[RPBE//rev-vdW-DF2] reaction CH₃CH(CH₃)OH* → CH₃CH(CH₂)OH* + H* on Ru(0001) precovered with 1.3 DMBD per nm², 1.59 nm² cell, dmbd: 2,3-dimethylbutadiene (remark: any barrier to entering the layer is left out): E_TS relative to the gas-phase reactant = 1.27 eV